monoclinic HfO2 (P21/c), Al on Hf's site next to interstitial Cu, charge +1, spin 1/2, about C1 symmetry, nucleus: Cu with 5 O at 1.90 to 2.30 Å, 1 Al at 2.49 Å and 1 Hf at 2.69 Å, part of the defect and with the most spin
functional: HSE06
remark: transition-metal guests' couplings missed their lab check; much of the isotropic part may be the PAW potential's error; the orbital term is left out, and may be large
isotropic ⁶³Cu hyperfine coupling a: -333 MHz

wurtzite ZnO (P63mc), Cu on Zn's site next to Mg on Zn's site, charge 0, spin 1/2, about C1 symmetry, nucleus: Cu with 4 O at 1.89 to 2.04 Å, part of the defect and with the most spin
functional: PBEsol on HSE06 geometries
remark: transition-metal guests' couplings missed their lab check; much of the isotropic part may be the PAW potential's error; the orbital term is left out, and may be large
isotropic ⁶³Cu hyperfine coupling a: -159 MHz

periclase (MgO), Cu(Mg), charge +1, spin 1, about Oh symmetry, nucleus: Cu with 6 O at 2.03 Å, part of the defect and with the most spin
functional: r²SCAN on HSE06 geometries
remark: transition-metal guests' couplings missed their lab check; much of the isotropic part may be the PAW potential's error; the orbital term is left out, and may be large
isotropic ⁶³Cu hyperfine coupling a: -254 MHz

low quartz (SiO2), Zr(Si)-Cu(i) pair, charge +2, spin 1/2, about C1 symmetry, nucleus: Cu with 4 O at 1.88 to 2.28 Å, part of the defect and with the most spin
functional: r²SCAN on HSE06 geometries
remark: transition-metal guests' couplings missed their lab check; much of the isotropic part may be the PAW potential's error; the orbital term is left out, and may be large
isotropic ⁶³Cu hyperfine coupling a: 25.3 MHz